Calculated properties

| crystal | system | functional | remark | result |
|---|---|---|---|---|
| otherwise clean Si0.5Ge0.5(001)-2×1 with its in-plane lattice constant fixed to that of Si (strain −2.0%) | reaction SbH* → Sb* + H* (decomposition of an adsorbed fragment; the group's H moves to a surface Ge atom that is bonded to its site) bridging neighbouring atoms of two dimers in one row (Si and Si), 2.36 nm² cell | HSE06-D3(BJ)//r2SCAN+rVV10 | r2SCAN+rVV10 missed its lab check on barriers; one random arrangement of the alloy; the reference surface relaxed to a lower form | energy barrier 0.70 eV; activation energy for the back reaction 0.70 eV |
| hydroxylated monoclinic HfO2(-111), with 2.3 terminal OH and 2.3 bridging OH per nm² | reaction O-H* + W(NtBu)2(NMe2)2 → O-W(NtBu)2(NMe2)* + HNMe2 (first ligand exchange), 1.31 nm² cell | ωB97M-V//r2SCAN+rVV10 | r2SCAN+rVV10 missed its lab check on barriers; a lower path may exist | energy barrier measured from the adsorbed state 0.23 eV; E_TS − E(separated reactants) -1.96 eV; energy barrier of the reverse surface reaction, from adsorbed products 0.02 eV |
| α-cristobalite SiO2(101) slab with 4.9 single Si–OH groups per square nanometer of surface | reaction B-O-H* + Sn(NMe2)4 → B-O-Sn(NMe2)3* + HNMe2 (next cycle's ligand exchange; following O-H* + BCl3 → O-BCl2* + HCl and then O-BCl2* + H2O → O-BCl(OH)* + HCl and then O-BCl(OH)* + H2O → O-B(OH)2* + HCl; the grafted B is bonded to one O of the surface), 1.63 nm² cell | rev-vdW-DF2//r2SCAN+rVV10 | r2SCAN+rVV10 missed its lab check on barriers; a lower path may exist | reaction barrier with respect to the adsorbed initial state 0.32 eV; barrier height measured from the separated reactants -1.14 eV; reverse energy barrier from the product state before desorption 1.01 eV; overall energy barrier including desorption (largest rise from any state to a subsequent one) 1.44 eV |
| H-passivated Ge(100)-(2×1), each dimer atom bonded to one H | reaction Ge-H* + SiH2Cl2 → Ge-SiH2Cl* + HCl (ligand exchange on a hydrogen-ended surface), 1.28 nm² cell | rev-vdW-DF2//r2SCAN+rVV10 | not checked against measurements | energy barrier measured from the adsorbed state 1.52 eV; E_TS − E(separated reactants) 1.26 eV; energy barrier of the reverse surface reaction, from adsorbed products 1.01 eV; overall energy barrier including desorption (largest rise from any state to a later one) 1.52 eV |
| dimer-reconstructed Si(100)-(2×1) surface with each dimer atom capped by one Cl | etch step (*Si)2(*SiCl)SiCl + Br(g) → Si-Br-Si, with the radical bridging the two atoms whose bond has parted (Br• breaking the Si-Si dimer bond), 1.18 nm² cell | HSE06-D3(BJ)//r2SCAN+rVV10 with a ωB97M-V cluster correction | r2SCAN+rVV10 missed its lab check on barriers; a barrierless path may exist; other bonds change too; semilocal DFT tends to lower or remove radicals' barriers; the path was followed in a higher electronic state; the saddle covers only part of the step | energy barrier from the adsorbed state 0.26 eV |
| otherwise clean GaN(10-10) surface | reaction H2O(g) + Cl* → OH* + HCl(g) (exchange with a surface group; the molecule's H atom bonds to the surface group's Cl atom, and the rest of the molecule stays on the surface) at a surface Ga atom, a neighbouring N bears H, 1.32 nm² cell | ωB97M-V//r2SCAN+rVV10 | not checked against measurements; no saddle was found | energy barrier measured from the adsorbed state 2.73 eV |
| β-Si3N4(0001) with 6.0 NH2 and 6.0 NH per nm² | etch step (*N)2(*NH)Si(NH2) + HF(g) + MeOH(g) → (*N)2(*NH)SiF + CH3OH(g) + NH3(g) (HF replacing NH2, with MeOH as the proton's relay), 1.50 nm² cell | RPBE//r2SCAN+rVV10 | r2SCAN+rVV10 missed its lab check on barriers; other bonds change too | energy barrier from the adsorbed state 1.37 eV |
| clean ZnO(10-10) surface (wurtzite, B4) | reaction Ti(OiPr)4 → Ti(OiPr)3* + OiPr* (dissociative adsorption), 1.34 nm² cell | ωB97M-V//r2SCAN+rVV10 | r2SCAN+rVV10 missed its lab check on barriers; a lower path may exist; crowded by its periodic images | energy barrier measured from the adsorbed state 0.87 eV; E_TS − E(separated reactants) -2.97 eV; activation energy for the back reaction 0.03 eV |
| LiF(100) | ligand transfer F* + Zn(C2H5)2 → C2H5* + ZnF(C2H5), which hands C2H5 to a top Li atom (originally bonded to 5 F), 1.18 nm² cell | r2SCAN+rVV10 | this method missed its lab check on barriers; no saddle was found | energy barrier from the adsorbed state 3.05 eV |